According to hybrid DFT (HSE06), the tungsten indium oxide WInO4 (Cmmm) (+3% biaxial strain in the (001) plane, other dimensions held) has a lowest optical phonon at the zone centre (negative if imaginary) of 102.6 cm⁻¹.